DFT results

Formula  Case  Functional  Remark  Result
substitutional Ir on a top-layer site of the ferromagnetic Ni(111) surface  -  RPBE on rescaled rev-vdW-DF2 geometries  the same calculation in rev-vdW-DF2 missed its lab check on pure metals  substitution energy (Ir taken from solid Ir, Ni returned to ferromagnetic solid Ni) 0.01 eV; segregation energy (from the like site 4.0 Å deep, negative if this site is favored) -0.04 eV
Pd in place of one Ti atom 3.1 Å below the Si/Ti-terminated TiSi(210) surface  axes b < c < a  BEEF-vdW on rescaled rev-vdW-DF2 geometries  the same calculation in rev-vdW-DF2 missed its lab check on pure metals  substitution energy (Pd taken from solid Pd, Ti returned to solid Ti) 1.62 eV; segregation energy (from the like site 5.1 Å deep, negative if this site is favored) -0.15 eV
single Rh-for-W substitution 5.1 Å under the terminating Si plane of tetragonal WSi$_2$(112)  -  BEEF-vdW on rescaled rev-vdW-DF2 geometries  the same calculation in rev-vdW-DF2 missed its lab check on pure metals  substitution energy (Rh taken from solid Rh, W returned to solid W) 0.09 eV
Mg_Zr substitutional defect in amorphous Cu$_{50}$Zr$_{50}$  unweighted average over sites  DFT (r2SCAN)  not checked against measurements; a learned potential made the glass; only 1 site gave a value  substitution energy (against bulk Mg and bulk Zr) 0.15 eV